Simulation summary

With r²SCAN, we obtain for Fe14GaGe (space group Cmmm) a Ge quadrupolar coupling constant CQ (absolute value) of 13.7 MHz and a highest NQR transition frequency for Ge of 2.21 MHz.